triclinic Fe2CuBa2F14 in P-1, no. 2 by r²SCAN+U -> mean Bader basin volume V_Bader of Ba 23.7 Å^3, mean Bader basin volume V_Bader of Cu 7.8 Å^3, mean Bader basin volume V_Bader of Fe 6.9 Å^3, mean Bader basin volume V_Bader of F 14.2 Å^3
Sr2Au3In2 in Cmcm by r2SCAN -> ħω_p (intraband, unscreened) 3.54 eV, minimum principal-axis bare plasma energy ħω_p,min 3.13 eV, position of the lowest plasmon resonance 10.14 eV, −ε′/ε″ (633 nm) 0.39, percentage of solar radiation absorbed by an opaque slab 39 %, visible transmittance T_vis at a film thickness of 10 nm 33 %
monoclinic BiTlF4 in P21/m, no. 11 by r2SCAN -> average Bader charge of Tl 0.86 e, average Bader charge of Bi 2.28 e, average Bader charge of F -0.78 e
Rb2Ce2HfS6 in C2/m by r²SCAN+rVV10 -> Hf–S nearest-neighbor distance 2.57 angstrom, Ce–S nearest-neighbor distance 2.84 angstrom, Rb–S nearest-neighbor distance 3.30 angstrom